Calculated properties

HfO$_2$ (Pbcn, SG 60) with silicon at 6.25% of cation sites (epitaxially strained to the (001) plane of the polar phase at -2% biaxial strain, in its own lowest-energy orientation, single Hf$_{30}$Si$_2$O$_{64}$ SQS) was studied in r2SCAN+rVV10, where its volume per cation site equals 35.37 Å³ and its mean in-plane stress (positive if tensile) equals 1.6 GPa.
ZrO$_2$ (polar orthorhombic, Pca2_1) co-doped with La on 3.12% and Gd on 3.12% of cation sites, with charge-compensating vacancies on 1.56% of the O sublattice (stress-free, single Zr$_{30}$LaGdO$_{63}$ special quasirandom structure, collective polarization reversal through the Pbcm intermediate with oxygen crossing the cation planes) was studied in r2SCAN+rVV10 (remark: 4f levels left out), where its volume per cation site (at the transition state) equals 33.65 Å³ and its computed band gap (at the transition state) equals 3.80 eV.
Hf$_{0.5}$Zr$_{0.5}$O$_2$ with the monoclinic P21/c structure, La acceptors on 6.25% of the cation sublattice, O-site vacancies (1.56%) providing charge compensation (epitaxially strained to the (001) plane of the polar phase at -3% biaxial strain, in its own lowest-energy orientation, single Hf$_{15}$Zr$_{15}$La$_2$O$_{63}$ SQS) was studied in r2SCAN+rVV10, where its volume per cation site equals 33.71 Å³ and its mean in-plane stress (positive if tensile) equals -13.2 GPa.
Within r2SCAN+rVV10, tetragonal (P42/nmc) HfO2 with Ba on 3.12% of the cation sites and compensating vacancies on 1.56% of the O sites (clamped to the polar phase's (001) plane at 0% biaxial strain, in its own lowest orientation, one quasi-random Hf31BaO63 cell) (remark: the tetragonal cell is distorted, and is tetragonal only on average) is found to have a volume per cation site of 33.61 Å³ and a mean in-plane stress (positive if tensile) of 1.0 GPa.
Within r2SCAN+rVV10, Sc-doped wurtzite GaN with Sc on 50% of cation sites ((0001) film biaxially strained by +1%, one Ga$_{24}$Sc$_{24}$N$_{48}$ SQS, P reversal in 48 f.u., lowest path found, path unconstrained) is found to have a volume per cation site (at the transition state) of 24.95 Å³, a c/a ratio (at the transition state) of 1.445 and a computed band gap (at the transition state) of 2.46 eV.
Within r2SCAN+rVV10, layered hexagonal (held flat) Al0.67Sc0.33N with Ca on 2.08% of the cation sites and O on 2.08% of the anion sites (stress-free, one quasi-random Al31Sc16CaN47O cell) is found to have a volume per cation site of 22.03 Å³ and a c/a ratio of 1.249.
Within r2SCAN+rVV10, charge-compensated In-doped tetragonal ZrO$_2$ (P42/nmc) with In on 6.25% of cation sites and vacancies on 1.56% of O sites (epitaxially strained to the (111) plane of the polar phase at -2% biaxial strain, in its own lowest-energy orientation, single Zr$_{30}$In$_2$O$_{63}$ SQS) is found to have a volume per cation site of 33.54 Å³ and a mean in-plane stress (positive if tensile) of -2.1 GPa.
Within r2SCAN+rVV10, Pbcn-Hf$_{0.5}$Zr$_{0.5}$O$_2$ containing 6.25 at.% V (cation basis) and 3.12 at.% N (anion basis) (zero pressure, one Hf$_{15}$Zr$_{15}$V$_2$O$_{62}$N$_2$ SQS) is found to have a volume per cation site of 36.06 Å³.
Al-substituted polar orthorhombic Hf$_{0.5}$Zr$_{0.5}$O$_2$ with Al on 6.25% of cation sites and 1.56% of the O sites vacant to compensate it ((111) layer biaxially strained by -2%, one Hf$_{15}$Zr$_{15}$Al$_2$O$_{63}$ quasirandom cell, no configurational averaging) was studied in r2SCAN+rVV10 (remark: the polar phase is strongly distorted), where its volume per cation site equals 32.99 Å³, its mean polar displacement of the anions from their fluorite sites equals 0.170 Å and its mean in-plane stress (positive if tensile) equals -4.0 GPa.
Pca2₁ HfO$_2$ with In on 3.12% and Ta on 3.12% of the cation sites (at zero stress, one Hf$_{30}$InTaO$_{64}$ SQS realization, spatially uniform switching, roles of polar and spacer layers exchanged) was studied in r2SCAN+rVV10, where its volume per cation site (at the transition state) equals 35.16 Å³ and its computed band gap (at the transition state) equals 4.70 eV.
Within r2SCAN+rVV10, antipolar o-ZrO$_2$ (Pbca) with 9.38% Pb cation substitution compensated by 4.69% vacancies on the O sublattice (zero pressure, one Zr$_{29}$Pb$_3$O$_{61}$ SQS) is found to have a volume per cation site of 34.24 Å³.
Within r2SCAN+rVV10, rock salt AlN with Zn on 33.3% of the cation sites and Ta on 16.7% of the cation sites (stress-free, one quasi-random Al24Zn16Ta8N48 cell) is found to have a volume per cation site of 18.77 Å³.
Within r2SCAN+rVV10, Pca21-phase HfO$_2$ with silicon on 6.25% of its cation sites and charge-uncompensated vacancies on 3.12% of its O sites (zero pressure, one Hf$_{30}$Si$_2$O$_{62}$ SQS) is found to have a volume per cation site of 32.48 Å³ and a mean polar displacement of the anions from their fluorite sites of 0.258 Å.
Within r2SCAN+rVV10, wurtzite Al$_{0.75}$Sc$_{0.25}$N alloyed with Ca and Hf at 8.33% and 8.33% of the cation sites, respectively (zero pressure, one Al$_{28}$Sc$_{12}$Hf$_4$Ca$_4$N$_{48}$ SQS) is found to have a volume per cation site of 24.14 Å³, a c/a ratio of 1.506 and a mean internal parameter u of 0.4001.
Within r2SCAN+rVV10, Al-substituted polar orthorhombic ZrO$_2$ with Al on 6.25% of cation sites and 1.56% of the O sites vacant to compensate it ((111) layer biaxially strained by +1%, one Zr$_{30}$Al$_2$O$_{63}$ quasirandom cell, no configurational averaging) is found to have a volume per cation site of 33.90 Å³, a mean polar displacement of the anions from their fluorite sites of 0.219 Å and a mean in-plane stress (positive if tensile) of 2.4 GPa.
wurtzite AlN alloyed with Ca and Ge at 25% and 25% of the cation sites, respectively (zero pressure, one Al$_{24}$Ca$_{12}$Ge$_{12}$N$_{48}$ SQS) was studied in r2SCAN+rVV10, where its volume per cation site equals 24.14 Å³, its c/a ratio equals 1.581 and its mean internal parameter u equals 0.3855.